We ran PBEsol+DMFT at 600 K, paramagnetic on KCuPO4·H2O (P21/c) and found that its largest instantaneous local magnetic moment along one axis from DMFT is 0.94 μ_B and its DMFT persistent local moment is 0.86 μ_B.
We ran r2SCAN meta-GGA on the (011) surface of FeGaGe (Fddd) and found that its work function φ is 4.51 eV.
In the lab, SnS2 (P-3m1) shows a formation enthalpy of -153.6 kJ/mol (hexagonal, 298.15 K). When 1T-SnS₂ is calculated with the RPA on formation and cohesion (on r²SCAN's orbitals) (remark: from white Sn), the formation energy E_f at the RPA level is -0.55 eV per atom.
When Sr₃Se₂O₆Cl₂ (C2, No. 5) is calculated with diffusion Monte Carlo on cohesion (with LDA's fixed nodes, against r²SCAN), the ΔE_coh (DMC − DFT) is -0.05 eV per atom.
When elpasolite YLiCs₂Br₆ is calculated with r²SCAN+rVV10, the modulus of elasticity in shear is 13 GPa and the Young's modulus is 32 GPa.
We ran r²SCAN, under hydrostatic pressure on ZrFe3 (P63/mmc) and found that its hydrostatic bulk modulus is 147.8 GPa.
We ran r²SCAN+U+rVV10 on CoC₄H₂O₄·3H₂O (P-1, No. 2) and found that its bulk modulus B is 36 GPa.
We ran rev-vdW-DF2 on brucite MgO₂H₂ (P-3m1, No. 164) and found that its net spin moment is 0.00 Bohr magnetons per atom.
When In₃AuSr (I4mm, No. 107) is calculated with r2SCAN meta-GGA, the theoretical density is 7.90 g cm⁻³, the formation energy with respect to competing phases is -21 meV atom⁻¹, the atomization energy per atom is 3.05 eV per atom and the DOS(E_F) is 0.37 per eV per atom.
We ran r2SCAN meta-GGA on ThRhAl (P-62m) and found that its enthalpy of formation is -0.95 eV per atom.
When L12 Ni₃Ge is calculated with r2SCAN meta-GGA, the net spin moment is 0.00 Bohr magnetons per atom.
We ran r2SCAN meta-GGA on RuLiRb₂H₆ (P-3m1, No. 164) and found that its H₂ removal energy averaged over the entire H₂ content is 1.20 eV per molecule and its theoretical weight loss on complete H₂ release is 2.12 %.